We ran r²SCAN with semicore states on a Zn atom (bonded to 3 O at 1.88 Å) in amorphous InGaZnO4 of low density (4.75 g/cm³) (defect-free, quenched sample 1) (remark: such values missed their lab check; a learned potential made the glass) and found that its quadrupole coupling C_Q of ⁶⁷Zn is 55.9 MHz.